## V2Cr3Si (P4/nmm)
r2SCAN meta-GGA results
maximum local magnetic moment: 2.08 μB
magnetization: 0.59 T
abs((N_↑ − N_↓)/(N_↑ + N_↓)) at E_F: 77 %

## Y2TiAl (P4/nmm)
r2SCAN meta-GGA results
remark: the magnetic order is undecided
maximum local magnetic moment: 1.03 μB
magnetization: 0.24 T
abs((N_↑ − N_↓)/(N_↑ + N_↓)) at E_F: 0.00 %
ferromagnetic stabilization energy relative to the lowest competing magnetic order: 2 meV per magnetic atom

## NiWN2 (P63/mmc)
r2SCAN meta-GGA results
maximum local magnetic moment: 1.37 μB
magnetization: 0.00 T
ferromagnetic stabilization energy relative to the lowest competing magnetic order: -93 meV per magnetic atom

## CuNi2CrO6 (R3)
r²SCAN+U results
maximum local magnetic moment: 1.91 μB
magnetization: 0.37 T
abs((N_↑ − N_↓)/(N_↑ + N_↓)) at E_F: 100 %

## La3Y2Si5 (Amm2)
r2SCAN meta-GGA results
remark: the magnetic order is undecided
maximum local magnetic moment: 0.14 μB
magnetization: 0.01 T
abs((N_↑ − N_↓)/(N_↑ + N_↓)) at E_F: 6 %

## Ho2CrO2S4 (P-1)
r²SCAN+rVV10 results
remark: 4f moments left out; the magnetic order is undecided
maximum local magnetic moment: 2.78 μB
magnetization: 0.19 T
ferromagnetic stabilization energy relative to the lowest competing magnetic order: 0.0 meV per magnetic atom

## LaNdMn4GeSi3 (Amm2)
r2SCAN meta-GGA results
remark: 4f moments left out
maximum local magnetic moment: 3.51 μB
magnetization: 0.00 T
abs((N_↑ − N_↓)/(N_↑ + N_↓)) at E_F: 0.00 %
ferromagnetic stabilization energy relative to the lowest competing magnetic order: -101 meV per magnetic atom

## Ba2FeCrO5 (Ima2)
r²SCAN+U results
maximum local magnetic moment: 3.63 μB
magnetization: 0.00 T
ferromagnetic stabilization energy relative to the lowest competing magnetic order: -122 meV per magnetic atom